Computed values

1. (110) surface of molybdenum with a 2×1 superstructure of oxygen in threefold hollows at half-monolayer coverage, surface Mo atom (bonded to 2 O and 10 Mo, and to O of the adsorbate; 1.1 Å below the adsorbate-free surface's top heavy atom) beside intact adsorbed tBuCOOH, surface coverage 0.89 nm⁻²: r2SCAN ΔSCF on r2SCAN+rVV10 geometries (remark: its lab check passed, but had no case like this) core-level Mo 3d5/2 binding energy (from the Fermi level, calibrated to one measured line) 228.39 eV, core-level Mo 3d5/2 binding-energy shift (relative to the substrate's own line) 0.50 eV, initial-state part of the Mo 3d5/2 shift (relative to the substrate's own line) 0.58 eV, final-state (screening) part of the Mo 3d5/2 shift (relative to the substrate's own line) -0.08 eV
2. 0.25 ML O(hcp)/Ru(0001)-(2×2), Mo atom (bonded to 6 F, and to O of the surface) of intact adsorbed MoF6, surface coverage 0.99 nm⁻²: PBEsol ΔSCF on r2SCAN+rVV10 geometries (remark: its lab check passed, but had no case like this; partly dissociated, with a bond stretched by over 18%; its calibration, in a metal, may not carry over; less sure for a transition metal in a compound) core-level Mo 3d5/2 binding energy (from the Fermi level, calibrated to one measured line) 230.63 eV